Calculated properties

At the PET-OMat-S+D3(BJ) (machine-learned potential) level, rhombohedral AsSbSeTe$_{2}$ (#160) shows a bulk modulus of 38 GPa. At the r²SCAN level, orthorhombic Hf$_{3}$Co$_{4}$Ge$_{4}$ (#71) shows a bulk modulus of 184 GPa. At the SevenNet-0 (machine-learned potential) level, orthorhombic MnFeCo$_{2}$Pt$_{4}$ (#25) shows a bulk modulus of 151 GPa. At the MACE-MPA-0 (machine-learned potential) level, KGaGeO4 (C2) shows a bulk modulus of 48 GPa. According to SevenNet-l3i5 (machine-learned potential), BaZn2O3 (Immm) has a bulk modulus of 108 GPa. At the rev-vdW-DF2 level, cubic germanium tetrafluoride (GeF$_{4}$) (#217) shows a bulk modulus of 10 GPa. According to r²SCAN, tetragonal VCu$_{6}$In (#123) (remark: not the ground state) has a bulk modulus of 136 GPa. At the PBEsol level, rhombohedral B$_{2}$AsSb (#160) (at the lattice parameters of B$_{2}$PSb) shows a bulk modulus of 158 GPa. According to SevenNet-l3i5 (machine-learned potential), tetragonal EuCuSH (#129) has a bulk modulus of 71 GPa. According to PBEsol, tetragonal Sc$_{2}$FeAl$_{4}$Sn$_{2}$ (#139) has a bulk modulus of 90 GPa. According to PBEsol, Sn2GeSi5 (Imm2) has a bulk modulus of 71 GPa. At the PET-OMat-S (machine-learned potential) level, Mn5Pt4Au (P4/mmm) (remark: not the ground state) shows a bulk modulus of 138 GPa. According to MACE-MPA-0 (machine-learned potential), Sr2WO4 (I4/mmm) has a bulk modulus of 120 GPa. According to SevenNet-l3i5 (machine-learned potential), monoclinic Al$_{2}$Ti$_{2}$O$_{7}$ (#15) (remark: doubtful: it relaxed to a cell whose proportions differ from the given one's by over 8%) has a bulk modulus of 78 GPa. According to r²SCAN, tetragonal BaMgAsH (#129) has a bulk modulus of 40 GPa. According to PET-OMat-S (machine-learned potential), orthorhombic Ta$_{8}$Ni$_{3}$Pt (#72) has a bulk modulus of 212 GPa. According to LDA, cubic titanium disulfide (TiS$_{2}$) (#205) has a bulk modulus of 120 GPa. As measured, TiS2 (P-3m1) has a bulk modulus of 45.9 GPa. At the PET-OMat-S (machine-learned potential) level, tetragonal MgNiC$_{2}$ (#129) shows a bulk modulus of 135 GPa. According to SevenNet-l3i5 (machine-learned potential), orthorhombic Zn$_{6}$Se$_{4}$TeS (#21) has a bulk modulus of 57 GPa. According to PBEsol, SnB2O3F2 (P31m) has a bulk modulus of 65 GPa. According to rVV10, trigonal Cr$_{2}$Ga$_{2}$Se$_{5}$ (#164) has a bulk modulus of 42 GPa. At the BEEF-vdW level, rhombohedral CdInSbS (#160) shows a bulk modulus of 38 GPa. According to GFN1-xTB (tight binding), cubic Rh$_{7}$Si (#225) has a bulk modulus of 193 GPa. According to PBEsol, orthorhombic Rh$_{5}$Ni (#65) has a bulk modulus of 282 GPa. According to r2SCAN+D3(BJ), FeO4 (I-42m) (on the lattice of RuO4) has a bulk modulus of 5 GPa. At the PET-OMat-S (machine-learned potential) level, cubic NbPt$_{7}$ (#225) shows a bulk modulus of 239 GPa. According to optB88-vdW, cubic K$_{2}$CdZnF$_{6}$ (#225) (at the lattice parameters of Rb$_{2}$CdZnF$_{6}$) (remark: doubtful: the differences between the cells may be largely numerical noise or rounding) has a bulk modulus of 65 GPa. At the PET-OMat-S (machine-learned potential) level, tetragonal PtPd$_{6}$Cd (#123) shows a bulk modulus of 156 GPa. At the PET-OMat-S (machine-learned potential) level, Ti2SiMoC4 (C2/m) shows a bulk modulus of 262 GPa. At the MACE-MPA-0 (machine-learned potential) level, HfInS2 (R-3m) shows a bulk modulus of 21 GPa. At the LDA level, hexagonal hafnium monosulfide (HfS) (#194) shows a bulk modulus of 182 GPa. According to PET-OMat-S (machine-learned potential), monoclinic RhNiCu$_{5}$ (#8) has a bulk modulus of 166 GPa.